Simulation summary

HSE run on BaIrRhP2 [I-4m2], neutral Ba vacancy, 25-atom cell finished: near-Fermi-level density of states (DOS, window half-width ≈ 0.4 eV) = 0.349 states/eV per atom
HISS run on rhombohedral Ti2W2C3 [R3m, #160], neutral C vacancy (V_C) (next to 6 Ti), 28 atoms/cell (remark: doubtful: the average over energy may be far from the value at the Fermi level itself, and can even change the other way) finished: near-Fermi-level density of states (DOS, window half-width ≈ 0.4 eV) = 0.290 states/eV per atom
PBEsol+U run on tetragonal AmOCl (1 0 0) [P4/nmm, #129], film thickness 3.9 Å finished: net spin moment = 2.0 μ_B/atom
vdW-DF2 run on orthorhombic BaSrAl4S8 [C222, #21] finished: V/N = 26 Å³ per atom
HSE12 run on Cd4HgS2Se3 [R3m] finished: computed bandgap = 1.3 eV
HSE run on Pd2Te3, (10-10)-cut slab, thickness ≈ 11 Å, S substituted for the outermost Te finished: computed bandgap = 0.0 eV
HSE run on α-cristobalite GeO2 (1 0 0) [P41212, #92], film thickness 10.0 Å finished: surface energy γ = 0.5 J/m²
HSE06+D3 run on monoclinic Hf2ZrTiSe8 [C2/m, #12], 2D sheet, number of layers: 3 finished: electron affinity χ = 5.2 eV
r²SCAN run on monoclinic Sn7Si5 [Pm, #6] finished: unit cell dimension a = 7.468 angstrom, lattice parameter b = 4.319 angstrom, lattice parameter c = 10.53 angstrom
HSE run on triclinic Cs2Al2P2O9 [P-1, #2], neutral O vacancy (V_O) (site 4 of 5), supercell size: 45 atoms, reference: pure elements (remark: doubtful: it includes the strain energy of another functional's geometry) finished: formation energy = 4.3 eV
HSEsol run on monoclinic BaScAuTe3 (0 1 0) [P21/m, #11], film thickness 13.0 Å finished: ionization potential (IP) = 5.1 eV
rVV10 run on tetragonal Ca3Cu2O4Br2 [I4/mmm, #139], neutral Ca vacancy (V_Ca) (8-fold site), 33 atoms/cell finished: near-Fermi-level density of states (DOS, window half-width ≈ 0.4 eV) = 0.274 states/eV per atom
r²SCAN run on AgCu2BiF8 [I-4] (remark: doubtful) finished: computed energy gap between occupied and unoccupied states = 0.889 eV
r²SCAN run on monoclinic Zr2S3 [C2/m, #12], neutral Zr vacancy (V_Zr) (site 3 of 3), 30-atom simulation cell, S-rich chemical potentials finished: formation energy = -2.0 eV
HSE run on tetragonal Sc2AsSb [P4/mmm, #123] (remark: doubtful: it includes the strain energy of another functional's geometry) finished: formation enthalpy = -1.3 eV per atom
GGA-PBEsol run on orthorhombic Mg8Pd2Sn3 (1 0 0) [Cmmm, #65], film thickness 4.3 Å finished: E_vac − EF = 3.6 eV
HSE run on CaLaZnIn, (110) film, about 8 Å thick, with Eu for the outermost Ca finished: near-Fermi-level density of states (DOS, window half-width ≈ 0.2 eV) = 0.466 states/eV per atom, spin polarisation near the Fermi level = 14.14 %, largest atomic spin magnetic moment = 7.036 μB
GGA-PBEsol run on triclinic Pb2Cd6Se5Te3 [P1, #1], neutral antisite Se on the Pb sublattice (Se_Pb) (next to 4 Se and 1 Te), supercell size: 32 atoms, reference: pure elements finished: formation energy = 1.3 eV
vdW-DF-C09 run on cubic BaPdP [P213, #198], B on the P site (B_P), 1 out of 16 finished: near-Fermi-level density of states (DOS, window half-width ≈ 0.4 eV) = 0.427 states/eV per atom
mBEEF run on monoclinic SnWMoS6 [Cm, #8], 2D sheet, number of layers: 2 finished: ionization potential (IP) = 5.9 eV
BEEF-vdW run on TiNbV4 [F-43m], neutral V-on-Nb antisite, 24-atom cell finished: near-Fermi-level density of states (DOS, window half-width ≈ 0.4 eV) = 1.720 states/eV per atom
GGA-PBEsol run on tetragonal CaNiAgGe [P4/nmm, #129] finished: V/N = 19 Å³ per atom
HSE run on orthorhombic Ba2Au3Ga4Ge [C222, #21], Cd on the Ga site (Cd_Ga) (site 2 of 3), 1 out of 12 (remark: doubtful: it includes the strain energy of another functional's geometry) finished: ΔE_sub = 0.3 eV
PET-OMAD-S (machine-learned potential) run on monoclinic Nb2Te3 [P21/m, #11] finished: B0 = 68 GPa